[ωB97X-D3(BJ)] the transition state of the gas-phase protolysis Ta(OH)I4 + H2O → Ta(OH)2I3 + HI, singlet path: length of the Ta-I bond being cleaved = 3.10 angstrom, order of the breaking tantalum-iodine bond from Mayer analysis = 0.47, length of the H-O bond being cleaved = 1.50 angstrom, order of the breaking hydrogen-oxygen bond from Mayer analysis = 0.19, Ta···O separation in the nascent bond = 2.01 angstrom, Mayer bond index for the forming Ta-O bond = 0.88
[ωB97X-D3(BJ)] product complex for the gas-phase ligand-exchange reaction TaH3I2 + AlH3 → TaH4I + AlH2I, singlet state: Ta–I separation for the bond that undergoes scission in the reaction = 2.95 angstrom, Mayer bond order of the reaction's scissile Ta–I bond = 0.43, Al–H separation for the bond that undergoes scission in the reaction = 3.32 angstrom, Mayer bond order of the reaction's scissile Al–H bond = 0.00, d(Ta–H) for the bond formed by the reaction = 1.75 angstrom, MBO of the Ta–H bond that forms in the reaction = 0.97